Simulation summary

crystal	space group	system	functional	remark	result
Ir(111), with a quarter layer of O in fcc hollows (2×2)	-	surface Ir atom (bonded to H and 9 Ir; 1.2 Å below the adsorbate-free surface's top heavy atom) beside reacted SiH3(NEt2) (split into C4H11NSi (on Ir and O), OH (with O from the slab, with no bond to the surface) and H (on Ir)), coverage 0.98 per nm²	r2SCAN ΔSCF on r2SCAN+rVV10 geometries	its lab check passed, but had no case like this; other products may be lower	core-level Ir 4f7/2 binding energy (from the Fermi level, calibrated to one measured line) 60.45 eV; core-level Ir 4f7/2 binding-energy shift (relative to the substrate's own line) -0.36 eV; initial-state part of the Ir 4f7/2 shift (relative to the substrate's own line) -0.52 eV; final-state (screening) part of the Ir 4f7/2 shift (relative to the substrate's own line) 0.16 eV
amorphous indium gallium zinc oxide with an atomic ratio of In:Ga:Zn = 1:3:6	-	O atom (neighbours Ga at 1.85 Å (which has 4 O), Zn at 1.97 Å (3 O), Zn at 2.04 Å (5 O), Zn at 2.21 Å (4 O); 2.92 Å from the defect) at an O vacancy (charge 0; the missing O was bonded to 1 Ga and 3 Zn; nearest metals Ga at 1.6 Å, Zn at 1.6 Å, Zn at 2.1 Å, Zn at 2.4 Å and Ga at 3.4 Å)	DFT (r2SCAN)	not checked against measurements; a learned potential made the glass; with the core hole its sign may differ	initial-state O 1s binding-energy shift (relative to its element's mean in the defect-free film) 0.15 eV; initial-state O 1s binding-energy shift (relative to the same atom without the defect) 0.59 eV
bare W(110) surface	-	Si atom (bonded to 2 H, and to 3 W of the surface) of intact adsorbed Si2H6, 0.88 nm⁻² coverage	PBEsol ΔSCF on r2SCAN+rVV10 geometries	not checked against measurements; partly dissociated, with a bond stretched by over 18%; at best metastable, as a reacted form is lower	core-level Si 2p3/2 binding-energy shift (relative to Si bonded to 3 H and Si in gaseous Si2H6, after adding the adsorbate-free surface's work function) -1.71 eV
a single Ag adatom on Cu(100) under 1.5% of biaxial compression	-	-	transition-state theory on r2SCAN+rVV10	not checked against measurements	rate per path of hopping in the easiest direction (25 °C) 310000 s⁻¹; rate per path of hopping in the easiest direction (100 °C) 7.4e+06 s⁻¹; rate per path of hopping in the easiest direction (250 °C) 2.8e+08 s⁻¹; rate per path of hopping in the easiest direction (400 °C) 2.1e+09 s⁻¹
intermetallic PtAl2	Fm-3m	point defect V_Al^×	DFT (r2SCAN)	not checked against measurements	formation energy (against bulk Al) 2.47 eV
sulfur substituting for silicon with added hydrogen close to the interface between Si3N4 and Si(001)	-	Si side of interface 1, d = 3.3 Å	DFT (r2SCAN)	one site in one model; includes a wider rearrangement of the stack; not checked against measurements	binding energy (positive if bound) relative to interstitial H 8.5 Å into the Si (Fermi level at the CBM of Si) 2.24 eV
cubic GaAs	-	Ga_As–O_As complex, charge 0, spin 1/2, about C1 symmetry, nucleus: O with 3 Ga at 1.98 to 2.03 Å, part of the defect, 3.97 Å from the atom with the most spin	r2SCAN on HSE06 geometries	-	quadrupole coupling eQVzz/h of ¹⁷O 6.15 MHz; net spin on the atom (in its Voronoi cell) -0.001 electrons
surface obtained by adding 1.1 Cl atoms per nm² to bare Al(110)	-	recoil ejection of AlCl from the surface, kick along the outward normal to the group fragment of 1 Al and 1 Cl as a whole, which has 7 Al-Al bonds to the surface and whose Al lies 2.15 Å below the highest atom, 0.90 nm² cell at 0 K, one trajectory after a recoil of 2.704 eV	r2SCAN molecular dynamics	-	rise of the fragment of 1 Al and 1 Cl (at 20.77 fs) 0.58 Å; rise of the fragment of 1 Al and 1 Cl (at 38 fs) 1.01 Å; rise of the fragment of 1 Al and 1 Cl (at 65.19 fs) 1.56 Å; rise of the fragment of 1 Al and 1 Cl (at 92.46 fs) 2.00 Å; rise of the fragment of 1 Al and 1 Cl (at 135.31 fs) 2.54 Å; rise of the fragment of 1 Al and 1 Cl (at 189.85 fs) 3.03 Å
isolated Zn atom on the clean (10-10) surface of wurtzite-phase ZnO	-	-	HSE06//r2SCAN+rVV10	the same calculation in r2SCAN+rVV10 missed its lab check on barriers	hopping diffusion barrier in the easiest direction 0.404 eV; hopping diffusion barrier in the second easiest direction 0.596 eV
bare Ta(110) surface	-	reaction CCTBA → CO* + C11H10Co2O5* (dissociative adsorption), 1.23 nm² simulation cell	RPBE//r2SCAN+rVV10	not checked against measurements	adsorption energy before reaction (negative if bound) -5.29 eV; reaction energy (from the separated reactants to the product) -5.32 eV
amorphous indium gallium zinc oxide with an atomic ratio of In:Ga:Zn = 1:1:2	-	O atom (of a hydroxyl; neighbours Zn at 1.99 Å (which has 4 O), In at 2.27 Å (6 O), In at 2.36 Å (6 O); H at 0.967 Å; 0.97 Å from the defect) at interstitial H (charge +1; as a hydroxyl; nearest metals Zn at 2.4 Å, In at 2.6 Å, In at 2.7 Å, Zn at 2.9 Å and Zn at 3.0 Å)	DFT (r2SCAN)	not checked against measurements; a learned potential made the glass; without the cell's charged background, about 0.2 eV higher per unit of positive charge; with the core hole its sign may differ	initial-state O 1s binding-energy shift (relative to its element's mean in the defect-free film) 0.97 eV; initial-state O 1s binding-energy shift (relative to the same atom without the defect) 1.91 eV
ZrN (zirconium nitride)	Fm-3m	O hopping between interstitial positions	r2SCAN+rVV10 on rescaled r2SCAN geometries	not checked against measurements	migration barrier for diffusion in three dimensions (without zero-point energy) 2.41 eV; migration barrier for diffusion in three dimensions (with zero-point energy from r2SCAN) 2.37 eV
SiO2 on Si(001) (model 3)	-	Si atom (bonded to 3 Si at 2.32 to 2.36 Å; 2.1 Å from the defect's centre; 4.6 Å into the Si from the interface) at a Si vacancy (charge -2; 3.4 Å into the Si from the interface) in a stack	PBEsol ΔSCF on HSE06 geometries	atoms' shifts narrowly missed their lab check; one small model of the interface; the frozen core made Si's shifts 12% too large in test molecules; not converged with the cell's size	core-level Si 2p binding-energy shift (relative to the same atom without the defect) -1.02 eV; initial-state part of the Si 2p shift (relative to the same atom without the defect) -0.82 eV
cubic diamond (C)	-	N_C–V_C complex, charge 0, spin 1/2, about Cs symmetry, nucleus: C with 4 C at 1.53 to 1.55 Å, 2.42 Å from the atom with the most spin, mean of 2 alike, the higher in isotropic coupling's size of 2 such	r2SCAN on HSE06 geometries	may be spin-contaminated	net spin on the atom (in its Voronoi cell) 0.040 electrons
regular O atom near the interface of nitrided SiO2 on the polar faces of 4H-SiC	-	1.0 Å into the amorphous SiO2 from interface 1, the Si face, (0001), of 4H-SiC against nitrided SiO2, total charge +1, reaction: H in a bond of the channel → H on the interface's O	HISS	one path at one site in one model; not checked against measurements	forward barrier 0.81 eV; reverse barrier 1.67 eV; reaction energy (final less initial state) -0.86 eV
amorphous indium-gallium oxide (1:2 In:Ga)	-	O atom (bonded to 2 In and 1 Ga; 3.93 Å from the defect) at interstitial H (charge +1; as a hydroxyl; nearest metals Ga at 2.4 Å, In at 2.6 Å, Ga at 3.1 Å, Ga at 3.2 Å and In at 3.2 Å)	DFT (r2SCAN)	not checked against measurements; a learned potential made the glass; includes a lasting rearrangement of the glass; without the cell's charged background, about 0.2 eV higher per unit of positive charge; with the core hole its sign may differ	initial-state O 1s binding-energy shift (relative to its element's mean in the defect-free film) 0.48 eV; initial-state O 1s binding-energy shift (relative to the same atom without the defect) 0.24 eV
amorphous In-Ga-Zn oxide (In:Ga:Zn = 3:1:2)	-	O atom (bonded to 2 In, 1 Ga and 1 Zn; 2.51 Å from the defect) at an O vacancy holding two H (charge 0; as two H on metals; the missing O was bonded to 2 In, 1 Ga and 1 Zn; nearest metals In at 2.0 Å, In at 2.2 Å, Ga at 2.3 Å, Zn at 2.8 Å and Ga at 3.3 Å)	DFT (r2SCAN)	not checked against measurements; a learned potential made the glass; includes a lasting rearrangement of the glass; with the core hole its sign may differ	initial-state O 1s binding-energy shift (relative to its element's mean in the defect-free film) 0.59 eV; initial-state O 1s binding-energy shift (relative to the same atom without the defect) 0.25 eV
zincblende GaP	F-43m	point defect Cr_Ga, 1 × 10^20 defects per cm^3, each with charge -1 and 4 unpaired electrons, no phonon scattering by free carriers	HSE06 (partly with r2SCAN force constants) + T-matrix and Boltzmann transport	the same calculation in r2SCAN missed its lab check on dopants that give free carriers; leaves out scattering by the defect's spin or reorientation; rough, as its electronic state depends on the k-points	lattice thermal conductivity at 300 K (with only the defect's mass change) 104 W/(m K)
c-In2O3	-	point defect N_i, total magnetic moment 0 μB for q = +3 and 1 μB for q = +2	HISS	such values missed their lab check	relaxation energy (charge +3, from the geometry of charge +2) 1.54 eV; relaxation energy (charge +2, from the geometry of charge +3) 1.66 eV
α-cristobalite SiO2(101) with 4.9 Q³ silanols/nm²	-	N atom (in a molecule with no bond to the surface; bonded to C and Mo; one of 2 alike) of intact adsorbed Mo(NtBu)2(NMe2)2, 0.61 nm⁻² coverage	r2SCAN ΔSCF on r2SCAN+rVV10 geometries	not checked against measurements	core-level N 1s binding-energy shift (relative to N bonded to C and Mo in gaseous Mo(NtBu)2(NMe2)2) 1.00 eV; initial-state part of the N 1s shift (relative to N bonded to C and Mo in gaseous Mo(NtBu)2(NMe2)2) 1.54 eV; final-state (screening) part of the N 1s shift (relative to N bonded to C and Mo in gaseous Mo(NtBu)2(NMe2)2) -0.54 eV
t-HfO2 (112) slab in vacuum (P42/nmc, 8 cation layers)	-	indices based on a 3.6 × 3.6 × 5.2 Å unit cell, +3% in-plane biaxial strain, no adsorbates	LDA on r2SCAN+rVV10 geometries	not checked against measurements; it may have no barrier to the lower form; only metastable	surface energy (mean of both faces, relative to the equally strained crystal) 1.8 J/m2
CdTe (cadmium telluride)	F-43m	tensile loading in the [211] direction, uniaxial stress state	HSE06 on r2SCAN geometries	the same calculation in r2SCAN missed its lab check	ideal tensile strength (estimated at r2SCAN's peak strain) 6.17 GPa
SiH2CH3* dissociation to SiHCH3* and H* on Mo/Si-terminated t-MoSi2(110)	-	-	harmonic transition-state theory on RPBE//rev-vdW-DF2	-	log10 of the forward rate constant in s⁻¹ (200 °C) 10.5; log10 of the forward rate constant in s⁻¹ (300 °C) 10.9; log10 of the forward rate constant in s⁻¹ (400 °C) 11.3; log10 of the backward rate constant in s⁻¹ (300 °C, per site at unit coverages) 7.7
gas-phase abstraction ScCp2Cl + SiH3 → ScCp2 + SiH3Cl	-	-	ωB97X-D3(BJ)	-	Hirshfeld charge on the Sc in the first product 0.34 e; Si-Cl distance (new bond in the second product) 2.05 Å; Si-Cl Mayer bond order (new bond in the second product) 1.13; Hirshfeld charge on the Si in the second product 0.34 e
AlH(CH3)2* dissociation to Al(CH3)2* and H* on the Al/Rh-terminated RhAl(110) surface at a preadsorbed CH3 coverage of 7.9 nm⁻²	-	periodic surface cell of 1.01 square nanometres	r2SCAN+rVV10//rev-vdW-DF2	this method puts whole depositions too far uphill	reaction energy (each species adsorbed separately) -0.90 eV
diamond cubic Si	Fd-3m	Zn_Si–O_i complex, total magnetic moment 1 μB for q = -1 and 0 μB for q = -2	DD-r2SCAN	the pair isn't bound at some charges	mass-weighted displacement ΔQ between the charge states (-1/-2) 4.33 amu^½ Å; largest displacement of an atom between the charge states (-1/-2) 0.84 Å
Ca and Si co-doped wurtzite GaN (8.33% and 8.33% of cation sites, respectively)	-	(0001) thin film under 0% biaxial strain, one quasirandom Ga40Ca4Si4N48 supercell	HSE06 on r2SCAN+rVV10 geometries	this method missed its lab check	computed band gap (counting any defect levels) 2.9 eV
cubic Y2O3	Ia-3	Cl on O's site, charge 0, spin 1/2, about C1 symmetry, nucleus: O with 4 Y at 2.21 to 2.28 Å, 4.18 Å from the atom with the most spin	DD-PBE0 on HSE06 geometries	-	isotropic ¹⁷O hyperfine coupling a -14.9 MHz; axial ¹⁷O hyperfine coupling b (A∥ = a + 2b) -3.80 MHz; quadrupole coupling eQVzz/h of ¹⁷O -0.92 MHz; net spin on the atom (in its Voronoi cell) 0.068 electrons
amorphous In-Ga oxide (In:Ga = 1:5)	-	O atom (neighbours Ga at 1.85 Å (which has 4 O), Ga at 1.91 Å (5 O), In at 2.10 Å (5 O); 3.71 Å from the defect) at an O vacancy holding one H (charge -1; as H on metal; the missing O was bonded to 1 In and 2 Ga; nearest metals Ga at 1.7 Å, In at 1.8 Å, Ga at 2.2 Å, Ga at 3.2 Å and Ga at 3.3 Å)	HSE06 on r2SCAN geometries	such values missed their lab check; a learned potential made the glass; metals trap two of the electrons, and in HSE06 such forms are almost never as stable as charge +1; the sign means little, as η is near 1	quadrupole coupling C_Q of ¹⁷O 3.67 MHz; field-gradient asymmetry η 0.96
gas-phase formation of Si(NH2)4 and CH3OH from Si(NH2)3(OCH3) and NH3 by protonolysis	-	-	transition-state theory with Eckart tunneling on CCSD(T)//ωB97X-D3(BJ)	the same calculation in ωB97M-V missed its lab check on rates	log10 of the rate constant in cm³ molecule⁻¹ s⁻¹ (100 °C, high-pressure limit) -31.4; log10 of the rate constant in cm³ molecule⁻¹ s⁻¹ (200 °C, high-pressure limit) -27.9; log10 of the rate constant in cm³ molecule⁻¹ s⁻¹ (300 °C, high-pressure limit) -25.5; log10 of the rate constant in cm³ molecule⁻¹ s⁻¹ (400 °C, high-pressure limit) -23.8
decomposition of surface-bound NH3 to surface-bound NH2 and H on Mo(110) with 1.8 coadsorbed CH2CHCHCH2 per nm²	-	periodic surface cell of 1.12 square nanometres	harmonic transition-state theory on rev-vdW-DF2	this method missed its lab check on clean surfaces' barriers; the layer has a lower arrangement that the search missed	log10 of the forward rate constant in s⁻¹ (200 °C) 6.4; log10 of the forward rate constant in s⁻¹ (300 °C) 7.4; log10 of the forward rate constant in s⁻¹ (400 °C) 8.2; log10 of the backward rate constant in s⁻¹ (300 °C, per site at unit coverages) -2.8
amorphous indium gallium zinc oxide with an atomic ratio of In:Ga:Zn = 2:3:1	-	O atom (bonded to 2 In and 2 Ga; to 1 In and 2 Ga without the defect; 2.95 Å from the defect) at interstitial H (charge -1; as a hydroxyl; nearest metals In at 2.6 Å, Ga at 2.8 Å, In at 2.9 Å, Ga at 3.0 Å and In at 3.1 Å)	DFT (r2SCAN)	such values missed their lab check; a learned potential made the glass; metals trap two of the electrons, and in HSE06 such forms are almost never as stable as charge +1; includes a lasting rearrangement of the glass	quadrupole coupling C_Q of ¹⁷O 3.12 MHz; field-gradient asymmetry η 0.40